DFT results

formula, symmetry, system, experiment, theory, remark, result
rhombohedral SnGeSeTe, R3m, -, -, optB88-vdW, doubtful: it includes the strain energy of another functional's geometry, energy of formation -0.3 eV per atom
rhombohedral PbBi2NiO6, R3, -, -, MACE-MPA-0 (machine-learned potential), -, lowest optical phonon at the zone centre (negative if imaginary) 79.94 cm⁻¹
tetragonal Ni3Co4Mn, P-4m2, "(100) biaxial strain, ε = -0.8%", -, GGA-PBEsol, -, net moment 1.3 μB per atom
zinc blende MgO, -, -, "MgO (magnesia, Fm-3m): band gap = 7.8 eV", HSE06@PBE, -, calculated smallest direct gap 5.210 eV